Co4Pt5Cu in P4/mmm ((001)-plane biaxial strain: +2%) was studied in PBEsol+DMFT, where its maximum long-time d-shell magnetic moment in the paramagnetic phase equals 1.412 μ_B, its largest instantaneous d-shell moment m_inst equals 1.845 μ_B and its quasiparticle mass enhancement factor m*/mb equals 3.073.